Computed values

r2SCAN predicts that hexagonal SnNbS2 in P63/mmc has an ε′(633 nm) of 0.88 and an optical dielectric constant (imaginary part, 633 nm) of 9.9.
r2SCAN gives LaScGeO5 in C2/c an n-type DOS effective mass of 0.56 m_e, an effective density of states in the conduction band at room temperature of 1.1e+19 cm^-3, a CB1–CB2 separation of 0.56 eV, a m_h of 1.9 m_e, a m*_DOS,h of 2.8 m_e and an effective density of states in the valence band at room temperature of 1.1e+20 cm^-3.
r2SCAN predicts that tetragonal LaCo4Ga8 in I4/mmm has a total magnetic moment per atom of 0.4 Bohr magnetons per atom.
r2SCAN gives Fe4Rh5In in P4/mmm an elastic stiffness C11 of 296 GPa, an elastic stiffness C12 of 153 GPa, an elastic stiffness C13 of 160 GPa, an elastic stiffness C33 of 257 GPa, an elastic stiffness C44 of 106 GPa and an elastic stiffness C66 of 107 GPa.
r2SCAN+rVV10 predicts that tetragonal CuSnSb2 in I-42d has a spectral position of the reflectivity minimum of 620 nm and a reflectance at the dip of 32 %.
r2SCAN gives tetragonal Ti5CoNi4 in P4/mmm a V/N of 13 Å3/atom.
r2SCAN predicts that hexagonal Zr6PtSn2 in P-62m has an elastic shear modulus of 56.1 GPa, a tensile modulus of 146 GPa, a Poisson ratio (ν) of 0.30, a density of 8.16 g/cm³, a K of 119 GPa and a universal anisotropic index of 0.66.
r2SCAN+rVV10 gives triclinic Ac6CrGe2S14 in P1 a total magnetic moment per atom of 0.0 Bohr magnetons per atom.
r2SCAN predicts that CaPd2SnSb in P4/nmm has a colour parameter L* of 81, a CIE a* of -3, a b* value of 34 and a CIELAB chroma C* of 35.
r2SCAN gives Zr6Os7Ga16 in Fm-3m a bare intraband plasma frequency ħω_p of 2.66 eV, a lowest plasmon excitation energy of 18.45 eV, a −ε_1/ε_2 at 633 nm of 0.26, an absorptance averaged over the solar spectrum in the opaque limit of 40 %, a daylight transmittance of a 10 nm film of 26 % and a mean imaginary part of the interband dielectric function from 800 to 2500 nm of 53.
r2SCAN gives the 193Ir Mössbauer spectrum of orthorhombic V2CoIr5 in Pbam a ⟨δ⟩ relative to Ir metal of 0.87 mm/s.
r2SCAN+rVV10 predicts that rhombohedral Rb4La3PaTe8 in R-3m has a number of electrons in occupied 4p states per Rb atom of 6.0, a Rb 4p-band center vs. E_F (occupied states) of -12.72 eV, a number of electrons in occupied 5d states per La atom of 1.8, a number of electrons in occupied 4f states per La atom of 0.2, a La 4f-band center vs. E_F (occupied states) of -2.68 eV and a number of electrons in occupied 6d states per Pa atom of 2.2.